First-principles data

compound; space group; system; method; remark; result
*AlHF2 → *AlHF + *F on RuAl(100) (Al-terminated); -; -; optB88-vdW//rev-vdW-DF2; the same calculation in rev-vdW-DF2 missed its lab check; "ETS − EIS, with the adsorbed reactant as initial state 0.91 eV; ETS relative to the gas-phase reactant -1.57 eV"
In-Ga-Zn oxide (amorphous, 4:2:3 metal atomic ratio); -; "O atom (bonded to 1 In, 1 Ga and 2 Zn; 3.09 Å from the defect) at interstitial H (charge -1; as a hydroxyl; nearest metals Ga at 2.3 Å, Zn at 2.5 Å, Zn at 2.5 Å, Zn at 2.5 Å and Ga at 2.6 Å)"; DFT-r2SCAN; "such values missed their lab check; a learned potential made the glass; it may ionize in a larger cell; metals trap two of the electrons, and in HSE06 such forms are almost never as stable as charge +1"; "C_Q(¹⁷O) 2.08 MHz; asymmetry ηQ of the quadrupole coupling tensor 0.44"
Pca2₁ HfO2 with Ca on 6.25% and Mo on 6.25% of the cation sites; -; zero stress, one Hf28Ca2Mo2O64 special quasirandom structure (SQS); r2SCAN+rVV10; not checked against measurements; one third of the trace of the optical dielectric tensor 4.94
AlN; -; N self-interstitial next to a H interstitial, charge -2, Cs symmetry, local vibrational mode: the 2nd highest of 4; HSE06 at r2SCAN's lattice; -; harmonic vibrational frequency (72-site supercell, single k-point) 1371 cm^-1
splitting of a free Zr(SiH3)Cl3 molecule into neutral Zr(SiH3)Cl2 and Cl fragments; -; -; CCSD(T)//ωB97X-D3(BJ); not checked against measurements; bond dissociation energy D_0 5.14 eV
pristine Mo(110); -; "C atom (in CH2; bonded to 2 H, and to 3 Mo of the surface) of the adsorbed product of the step Me* → CH2* + H* (earlier: Me is adsorbed alone), θ = 0.89 nm⁻²"; r2SCAN+rVV10; the product may have lower forms; "C-H bond length (min) 1.10 angstrom; distance from C to its farthest bonded H neighbor 1.15 angstrom; shortest C(adsorbate)–Mo(surface) bond length 2.17 angstrom; max. C-Mo bond length (adsorbate-substrate) 2.35 angstrom; height above the topmost non-hydrogen atom of the adsorbate-free surface 1.5 angstrom"
Ru adatom on Cu(110); -; -; RPBE; "the same calculation in r2SCAN+rVV10 missed its lab check on barriers; the adatom is metastable, as it's lower once it enters or rearranges the surface"; "Ed (hopping, easiest direction) 0.397 eV; activation energy for adatom hopping in the second easiest direction 1.752 eV; barrier for replacement of a surface-layer atom by the adatom (exchange process) 0.301 eV"
gas-phase dissociative ionization e⁻ + BF3(OMe2) → BF2(OMe2) + F⁺ + 2 e⁻; -; -; CCSD(T)//ωB97X-D3(BJ); not checked against measurements; thermochemical reaction threshold ΔE(0 K) 24.78 eV
Ir(111) with its terrace covered by 1.0 Br per nm²; -; etch step *IrBr2 + *Br → IrBr3(g) (the Ir is an adatom, and takes Br from the terrace), A = 1.02 nm² per surface cell; RPBE//r2SCAN+rVV10; "not checked against measurements; a higher saddle may lie on the way; the open-shell product is less sure"; overall barrier including desorption (largest rise from any state to a later one) 2.90 eV
Si2N2O; Cmc21; Fe on Si's site, charge -1, spin 5/2, about C1 symmetry, nucleus: N with 2 Si at 1.67 to 1.68 Å and 1 Fe at 1.90 Å, 1.9 Å from the atom with the most spin; DFT-HSE06; -; net p-electron spin within the atom's projector augmented-wave sphere 0.089 electrons
Sc-doped wurtzite AlN with Sc on 25% of cation sites; -; stress-free, one Al36Sc12N48 SQS, homogeneous ferroelectric reversal along the path through the layered-hexagonal nonpolar reference; DFT-r2SCAN; -; spontaneous polarization Ps (half the switched charge along c) 117.3 μC/cm2
isolated neutral K–Zr atom pair; -; ΔE = E_pair − ΣE_atom, lowest electronic state identified; scalar-relativistic MP2; not checked against measurements; "interaction energy ΔE_int at 0.4 Å 2639.4 eV; interaction energy ΔE_int at 0.45 Å 1875.6 eV; interaction energy ΔE_int at 0.5 Å 1376.7 eV; interaction energy ΔE_int at 0.6 Å 803.6 eV; interaction energy ΔE_int at 0.7 Å 500.4 eV; interaction energy ΔE_int at 0.8 Å 319.5 eV"